Calculated properties

At the DFT (r2SCAN) level, dissolved Sc in W2C (P-31m) (rich limits set by the pure elements or spontaneous vacancies, ignoring other compounds) (remark: this method missed its lab check) shows a W-rich equilibrium activation enthalpy of diffusion via V_W, with its most stable site as the zero of energy of 4.53 eV and an equilibrium activation energy for diffusion by the W vacancy mechanism, relative to its most stable site (C-rich limit) of 4.49 eV.